Calculated properties

Calculations on Zn₂SnO₄ (P₄₁₂₂) doped with Zr on 3.12% of the Zn sites (7.7×10²⁰ cm⁻³) (periodic neutral impurity centers of point group 2, first coordination shell of 6 O, pristine r2SCAN lattice vectors, non-SOC calculation) with TASK on r²SCAN geometries (remark: the same calculation in HSE06 missed its lab check; another form is close in energy, and other methods may prefer it) yield a theoretical dopant-induced band-gap change ΔEg between host-derived band edges of -0.070 eV.
With HSE06 on r²SCAN geometries, we obtain for heavily oxygen-doped silicon (Fd-3m, 3.12% of sites substituted, 1.5×10²¹ cm⁻³) (periodically repeated neutral impurities of C2v symmetry, r2SCAN lattice of the pure host, spin-orbit coupling not included) (remark: not checked against measurements; the host is distorted throughout the cell; other states lie between the host-like edges) a theoretical dopant-induced band-gap change ΔEg between host-derived band edges of 0.173 eV and a theoretical Eg between filled and empty bands (doped supercell, sampled k-points) of 0.705 eV.
Calculations on InP:Al (F-43m, [Al] = 1.2×10²¹ cm⁻³, 6.25% of the In sublattice) (neutral dopant repeated periodically, cell clamped at the dopant-free r2SCAN+rVV10 lattice, SO coupling ignored) with LAK on r²SCAN geometries (remark: the same calculation in HSE06 missed its lab check) yield a theoretical dopant-induced band-gap change ΔEg between host-derived band edges of 0.051 eV.
Calculations on Na-substituted CdTe (F-43m, 1.56% Na occupancy on the Cd site, 2.3×10²⁰ cm⁻³) (neutral dopant repeated periodically, cell clamped at the dopant-free r2SCAN+rVV10 lattice, SO coupling ignored) with r²SCAN (remark: the same calculation in HSE06 missed its lab check) yield a theoretical dopant-induced band-gap change ΔEg between host-derived band edges of 0.016 eV.
With LAK on r²SCAN geometries, we obtain for arsenic-doped R3m InGaZnO₄ with a dopant concentration of 1.4×10²¹ cm⁻³ (11.1% of the zinc sites) (structure with Ga and Zn occupying different layers, periodically repeated neutral dopant, undoped r2SCAN lattice parameters, site symmetry 1, scalar-relativistic) (remark: the same calculation in HSE06 missed its lab check; another form is close in energy, and other methods may prefer it) a theoretical dopant-induced band-gap change ΔEg between host-derived band edges of 0.245 eV.
With TASK on r²SCAN geometries, we obtain for manganese-doped R3m InGaZnO₄ with a dopant concentration of 1.4×10²¹ cm⁻³ (11.1% of the gallium sites) (crystal with separate Ga and Zn layers, neutral dopants in a periodic supercell, undoped r2SCAN lattice parameters, without SOC) (remark: not checked against measurements; other states lie between the host-like edges) a theoretical dopant-induced band-gap change ΔEg between host-derived band edges of 0.080 eV.
Calculations on Si (Fd-3m) with Be on 3.12% of the Si sites (1.5×10²¹ cm⁻³) (periodic array of neutral dopants, at the undoped r2SCAN lattice, no spin-orbit coupling) with LAK on r²SCAN geometries (remark: the same calculation in HSE06 missed its lab check) yield a theoretical dopant-induced band-gap change ΔEg between host-derived band edges of -0.155 eV.
With r²SCAN, we obtain for ZnO (hexagonal, P63mc) with 2.78% P occupancy on the Zn site (1.2×10²¹ cm⁻³) (neutral-dopant supercell, cell held at the pristine r2SCAN lattice, mirror-only site symmetry, spin-orbit coupling omitted) (remark: the same calculation in HSE06 missed its lab check; another form is close in energy, and other methods may prefer it) a theoretical dopant-induced band-gap change ΔEg between host-derived band edges of 0.290 eV.